Computed values

1. reaction Ru(EtCp)* → Ru* + (EtCp)* on Ru(0001): optB88-vdW//rev-vdW-DF2 (remark: the same calculation in rev-vdW-DF2 missed its lab check; DFT didn't follow the whole path) activation barrier from the adsorbed reactant 1.08 eV
2. Cl_O in the Ru(0001)/a-SiO2/Ru(0001) stack with 1.1 excess O per nm², 2.1 Å from the electrode's outer plane at interface 1, at a site bonded to 1 Ru + 1 Si, 10.5×10¹³ per cm²: LAK (remark: one site in one model; the defect moves or rebonds away from this site; not checked against measurements) formation energy at the electrode's Fermi level (against Cl2 molecules and O2 molecules) 1.16 eV
3. amorphous Si3N4 with 4.3 NH2 and 4.3 NH per nm², reaction N-H* + Hf(MeCp)2Me(OMe) → N-Hf(MeCp)2(OMe)* + CH4 (Hf(MeCp)2Me(OMe) = methoxo(methyl)bis(methylcyclopentadienyl)hafnium) at a full inhibitor layer of acetic acid (bound by AcOH + NH2* → C2H3O2* + NH3; 4.3 per nm²), less one molecule per cell,, 1.16 nm² cell, gas at 10 Pa: transition-state theory on rev-vdW-DF2//r2SCAN+rVV10 (remark: not checked against measurements; a spectator ligand has slipped on or left its metal; its edge-sharing tetrahedra may be unusually reactive; one patch of a glass that a learned potential made; the slab has a lower form; with estimated vibrations) Arrhenius activation energy of the reaction from the adsorbed state (250 °C) 2.12 eV, log10 of the rate constant of the reaction from the adsorbed state in s⁻¹ (250 °C) -10.2, log10 of the reverse rate constant in s⁻¹ (250 °C) -6.5, log10 of the reaction probability per collision (250 °C) -20.9
4. clean Ir(111), Zr atom (bonded to 3 N and 5 C) of intact adsorbed ZrCp(NMe2)3, coverage 0.98 per nm²: PBEsol ΔSCF on r2SCAN+rVV10 geometries (remark: not checked against measurements; at best metastable, as a reacted form is lower; less sure for a transition metal in a compound) core-level Zr 3d5/2 binding-energy shift (relative to Zr bonded to 3 N and 5 C in gaseous ZrCp(NMe2)3, after adding the adsorbate-free surface's work function) 0.87 eV
5. amorphous indium gallium zinc oxide with an atomic ratio of In:Ga:Zn = 4:1:1, O atom (bonded to 4 In; 3.93 Å from the defect) at an O vacancy holding one H (charge +1; as H on metal; the missing O was bonded to 1 In and 2 Ga; nearest metals Ga at 1.8 Å, In at 2.3 Å, Ga at 2.7 Å, In at 3.6 Å and In at 3.6 Å): HSE06 on r2SCAN geometries (remark: such values missed their lab check; a learned potential made the glass) quadrupole coupling C_Q of ¹⁷O -1.84 MHz
6. gas-phase dissociation SbH(NHMe)2 → Sb(NHMe)2 + H: ωB97M-V//ωB97X-D3(BJ) (remark: not checked against measurements) bond dissociation energy at 0 K 2.74 eV
7. bare CoSi2(111) slab whose topmost trilayer is Si–Co–Si, surface Si atom (bonded to 3 Co and 2 Si, and to Zn of the adsorbate; level with the adsorbate-free surface's top heavy atom; one of 3 alike) beside reacted ZnEt2 (split into C2H5Zn (on Co and Si) and C2H5 (on Si)), coverage 0.91 per nm²: PBEsol ΔSCF on r2SCAN+rVV10 geometries (remark: its lab check passed, but had no case like this; other products may be lower) core-level Si 2p3/2 binding energy (from the Fermi level, calibrated to one measured line) 98.92 eV, core-level Si 2p3/2 binding-energy shift (relative to the substrate's own line) -0.66 eV
8. decomposition of adsorbed CHOH to adsorbed CH and adsorbed OH on the Rh(111) surface: harmonic transition-state theory on rev-vdW-DF2 (remark: this method missed its lab check on barriers) log10 of the forward rate constant in s⁻¹ (200 °C) 7.1, log10 of the forward rate constant in s⁻¹ (300 °C) 8.1, log10 of the forward rate constant in s⁻¹ (400 °C) 8.8, log10 of the backward rate constant in s⁻¹ (300 °C, per site at unit coverages) 2.5
9. amorphous indium zinc oxide with an atomic In:Zn ratio of 2:1, In atom (neighbours O at 2.07, 2.07, 2.20, 2.23, 2.35 and 2.38 Å; nearest metal Zn at 3.21 Å; 2.74 Å from the defect) at interstitial H (charge +1; as a hydroxyl; nearest metals In at 2.6 Å, Zn at 2.6 Å, In at 2.7 Å, In at 3.1 Å and In at 3.2 Å): LAK on r2SCAN geometries (remark: such values missed their lab check, which had only other elements; a learned potential made the glass; includes a lasting rearrangement of the glass) quadrupole coupling C_Q of ¹¹⁵In -316 MHz, field-gradient asymmetry η 0.61
10. cubic tungsten (#229), in biaxial tension in (110), equal strains in the plane, free along its normal: RPBE (remark: past the first instability in r2SCAN) mean in-plane true stress (at 10% biaxial strain) 27.4 GPa, mean in-plane true stress (at 10.8% biaxial strain) 27.5 GPa, mean in-plane true stress (at 12% biaxial strain) 27.3 GPa, mean in-plane true stress (at 14% biaxial strain) 25.0 GPa
11. the gas-phase reaction SiCl(CH3)3 + Si(OH)(CH3)(OSiH3)2 → Si(CH3)(OSiH3)2(OSi(CH3)3) + HCl, second reactant: a molecular model of a silanol beside a methyl; surface modeled: a low-k organosilicate: transition-state theory with Eckart tunneling on ωB97M-V//ωB97X-D3(BJ) (remark: not checked against measurements) log10 of the rate constant in cm³ molecule⁻¹ s⁻¹ (100 °C, high-pressure limit) -30.5, log10 of the rate constant in cm³ molecule⁻¹ s⁻¹ (200 °C, high-pressure limit) -27.6, log10 of the rate constant in cm³ molecule⁻¹ s⁻¹ (300 °C, high-pressure limit) -25.7, log10 of the rate constant in cm³ molecule⁻¹ s⁻¹ (400 °C, high-pressure limit) -24.4
12. clean Si(001)-2×1, reaction As (adatom) + Si (top layer) → As (top layer) + Si (adatom) (an adatom's exchange into the top layer), 2.36 nm² cell: rev-vdW-DF2//r2SCAN+rVV10 (remark: not checked against measurements; a bare dimer is flat rather than buckled in some state) reaction energy -0.03 eV
13. Pca2_1 HfO2 with 12.5 cat.% Y clustered on adjacent cation sites and compensating V_O on 3.12% of O sites, stress-free, Hf28Y4O62 cell, single domain, axis 1 the long one and 3 along the polarization as counted from fluorite: r2SCAN+rVV10 (remark: not checked against measurements) elastic constant C44 78 GPa, elastic constant C55 64 GPa, elastic constant C66 103 GPa
14. low-density non-crystalline InGaZnO4 (mass density 5.24 g/cm³), O atom (bonded to 1 In and 2 Zn at 1.86 to 2.05 Å), defect-free, quenched sample 3: r2SCAN with semicore states (remark: such values missed their lab check; a learned potential made the glass) quadrupole coupling C_Q of ¹⁷O 4.41 MHz
15. 4H-silicon carbide, vacancy on the C sublattice adjacent to a H interstitial defect, 4H polytype, charge -1, C1 symmetry, local vibrational mode: the 2nd highest of 2, a bend or wag of H across its bonds to Si and Si: RPBE at r2SCAN's lattice harmonic wavenumber (96-site cell) 1030 cm-1
16. a-TiO2 with a surface OH coverage of 4.1 per nm², MoO2Cl2 adsorbed on a full inhibitor layer of butanethiol (bound by BuSH + OH* → C4H9S* + H2O; 2.7 per nm²), less one molecule per cell,, 1.46 nm² cell: rev-vdW-DF2//r2SCAN+rVV10 (remark: not checked against measurements; includes a rearrangement of the surface; one patch of a glass that a learned potential made) molecular adsorption energy (negative if bound) -1.26 eV
17. gas-phase reaction SiMe2(OMe)2 → SiHMe2(OMe) + HCHO: ωB97M(2)//PBE0-D3(BJ) (remark: not checked against measurements) activation enthalpy at 298 K (one step) 302.8 kJ/mol
18. gas-phase dissociative ionization e⁻ + ZnEt(NHtBu) → Zn(NHtBu) + C2H5⁺ + 2 e⁻: ωB97M-V//ωB97X-D3(BJ) (remark: not checked against measurements) thermochemical threshold energy at 0 K 11.01 eV
19. isolated neutral Mg–Fe atom pair, lowest electronic state found, head-on collision, by centre-of-mass energy: scalar-relativistic LDA (remark: not checked against measurements) distance of closest approach (at 1 eV) 1.841 Å, distance of closest approach (at 3 eV) 1.657 Å, distance of closest approach (at 10 eV) 1.371 Å, distance of closest approach (at 30 eV) 1.122 Å, distance of closest approach (at 100 eV) 0.869 Å, distance of closest approach (at 300 eV) 0.634 Å
20. dissociative ionization of gaseous AlH2(CF3) to AlH2⁺ + CF3 + 2e⁻ by electron impact: ωB97M-V//ωB97X-D3(BJ) (remark: not checked against measurements) thermochemical threshold energy at 0 K 10.49 eV
21. Ti atom inserted into amorphous NbN, relaxed from the largest voids, mean over sites: RPBE on r2SCAN geometries (remark: the same calculation in r2SCAN missed its lab check; a learned potential made the glass; some hops end in hardly any well; the glass settled further at some sites; single hops understate the barrier to diffusion) barrier of the easiest single hop 1.32 eV, solution energy at the easiest hop's saddle (against bulk Ti) 0.19 eV
22. Pca2_1 HfO2 (110) slab in vacuum (10 cation layers), polar axis c, bare: one-shot HSE06 on r2SCAN+rVV10 orbitals and geometries (remark: not checked against measurements; the k-mesh can miss a band edge) electron affinity (from the bulk band edge, mean of both faces) 0.73 eV
23. binding of C2H2O4 to [VO(OH)3] in water to give [VO(C2O4)(OH)(H2O)2], ligand, in any protonation state: oxalate: PBE0-D3(BJ)/SMD//B3LYP-D4 with no outer waters (remark: not checked against measurements, and ωB97M-V/SMD's mean absolute error on binding constants is 8.1 log units) log10 of the equilibrium constant at 25 °C -1.0
24. F_O in amorphous In-Ga oxide (In:Ga = 1:5), mean over sites, Fermi level at the conduction band minimum, against ½F2 and ½O2: DD-PBE0 (remark: a learned potential made the glass; not checked against measurements; some of its traps are shallow in r2SCAN, and may ionise in a larger cell) formation energy (charge -1) 0.22 eV
25. gaseous dimethylamine (HNMe2), C atom (bonded to 3 H and N; one of 2 alike), isolated molecule: HSE06 ΔSCF on r2SCAN+rVV10 geometries core-level C 1s binding energy (from the vacuum level, calibrated to one measured line) 291.42 eV, core-level C 1s binding-energy shift (relative to C bonded to 4 H in gaseous CH4) 0.58 eV
26. gaseous BeCl2⁻, doublet, anion of: beryllium dichloride: ωB97X-D3(BJ) Hirshfeld charge on the Be atom -0.18 e, Hirshfeld charge on each Cl atom -0.41 e, Hirshfeld spin population on the Be atom 0.83, Hirshfeld spin population on each Cl atom 0.09
27. tetragonal ditantalum silicide (#140), r2SCAN structure: HSE06 + Boltzmann transport with a constant relaxation time (remark: the same calculation in r2SCAN missed its lab check on Hall coefficients for a constant mean free path) ordinary weak-field Hall coefficient at 295 K (negative if electron-like) (field along a) -2.42 ×10⁻¹⁰ m³/C, ordinary weak-field Hall coefficient at 295 K (negative if electron-like) (field along c) -8.31 ×10⁻¹⁰ m³/C, ordinary weak-field Hall coefficient at 295 K (negative if electron-like) (averaged over directions) -4.38 ×10⁻¹⁰ m³/C
28. the gas-phase reaction IrF3 + SiH4 → IrHF2 + SiH3F: ωB97M-V//PBE0-D3(BJ) (remark: not checked against measurements) reaction enthalpy at 298 K -215.4 kJ/mol, Gibbs energy of reaction at 298 K and 1 bar -217 kJ/mol, Gibbs energy of reaction at 500 K and 1 bar -219 kJ/mol, Gibbs energy of reaction at 700 K and 1 bar -221 kJ/mol
29. B-tantala (#15), substitutional Ca on the Ta site, with the pure elements as reservoirs: rev-vdW-DF2 with HSE06 band edges (remark: not checked against measurements) formation energy with Fermi level in mid gap 4.00 eV, most stable charge with Fermi level in mid gap -3 e
30. wet-etch reaction in which aqueous OH⁻ breaks the Si-Si bond of silicon modeled as a Si(OH)3-SiH3 cluster, 4 further explicit waters, etchant at 1 mol/L, associative path: LC-ωPBE-D3(BJ)/SMD//B3LYP-D4 (remark: this method missed its lab check) Gibbs energy of the reactant complex relative to the separated reactants (25 °C) -19.6 kJ/mol, Gibbs energy of the first transition state relative to the separated reactants (Si-O forms, 25 °C) 37.6 kJ/mol, Gibbs energy of the intermediate relative to the separated reactants (adduct, 25 °C) 18.4 kJ/mol, Gibbs energy of the second transition state relative to the separated reactants (Si-Si breaks and H transfer, 25 °C) 35.2 kJ/mol, Gibbs energy of the product complex relative to the separated reactants (25 °C) -109.8 kJ/mol
31. isolated neutral V–Co atom pair, lowest electronic state found, the interaction energy over the bare nuclei's repulsion: scalar-relativistic r2SCAN (remark: not checked against measurements; r2SCAN's free V atom has a configuration that isn't the lowest in CCSD(T); r2SCAN's free Co atom has a configuration that isn't the lowest in CCSD(T)) screening function (1.4 Å apart) 0.000383, screening function (1.5 Å apart) 3.11e-05, screening function (1.6 Å apart) -0.000158, screening function (1.8 Å apart) -0.000310
32. wurtzite AlN with Ga on 8.33% of the cation sites, stress-free, one quasi-random Al44Ga4N48 cell, lowest unconstrained path found for polarization reversal in 48 formula units: GGA-PBEsol (remark: not checked against measurements) switching barrier 92.0 meV per formula unit